Simulation summary

r2SCAN-D4//ωB97X-D3(BJ) run on gas-phase electron-impact dissociative ionization MoH(CO)₅ + e⁻ → CO⁺ + MoH(CO)₄ + 2e⁻ (remark: not checked against measurements) finished: thermochemical threshold energy at 0 K = 15.39 eV
r²SCAN run on amorphous multicomponent oxide with In, Ga and Zn cations in a mole ratio of 2:3:1, Ga atom (bonded to 4 O; 3.38 Å from the defect) at an O vacancy holding two H (charge 0; as two H on metals; the missing O was bonded to 2 In, 1 Ga and 1 Zn; nearest metals In at 1.8 Å, Ga at 2.1 Å, Zn at 2.4 Å, In at 2.4 Å and In at 3.4 Å) (remark: such values missed their lab check; a learned potential made the glass) finished: quadrupole coupling C_Q of ⁷¹Ga = 12.9 MHz, field-gradient asymmetry η = 0.31
r2SCAN+rVV10 run on H:Si(001)-2×1, band of the bend of H bonded to Ge and Si (the higher in wavenumber of 2 such; one mode per cell) at the reacting site after the step H* + H* → H2(g) (with both atoms from the first of two neighbouring top atoms that aren't dimerised (SiH-H and GeH-H); each site atom also has an outer H), cell area 2.4 nm² (remark: the product may have lower forms) finished: harmonic wavenumber = 723 cm-1, harmonic wavenumber with D in place of H = 520 cm-1
HSE06 ΔSCF on r2SCAN+rVV10 geometries run on fluorinated wurtzite ZnO(0001), with 5.6 bridging F per nm² (remark: its lab check passed, but had no case like this; the slab has an unscreened polarization field; its calibration, in a metal, may not carry over) finished: core-level Zn 2p3/2 binding energy (interior line, about 5 Å deep, from the vacuum level, calibrated to one measured line) = 1026.78 eV